Ba₂FeTcO₆ [P4/mmm] by r2SCAN+U => volume 13 Å³ per atom
Cs₃Ni₂O₄ [Cmcm] by r2SCAN+rVV10 (remark: the magnetic order is undecided) => net moment 0.1 μB per atom
ThPtSn [F4̄3m] by DFT-r2SCAN => bulk modulus 117 GPa
CaPdIn [Pnma] by r2SCAN+rVV10 => energy of formation -0.8 eV per atom
ThCo₂Ge₂ [I4/mmm], double counting: fixed, kelvin: 600 by PBEsol+DMFT at 600 K with a fixed double counting => magnetic ions' share of the states at the poorer edge of the gap by DMFT, taken as 0 if there is no gap or a wide band sets it 0.0 %
manganese uranate [R3̄m] by r2SCAN+U => largest atomic moment 4.29 μB, magnetisation 0.00 T, lead of parallel spins over the best other order -3 meV per magnetic atom
CaY₂ThTe₆ [P2₁/m] by r2SCAN+rVV10 => density 5.61 g/cm³, energy above competing phases 34 meV/atom, cohesive energy 4.85 eV/atom
ordered In₀.₅Al₀.₅P [Pna2₁] by HSE06 with spin-orbit coupling => excess of the least direct gap over the band gap with spin-orbit coupling in HSE06 0.02 eV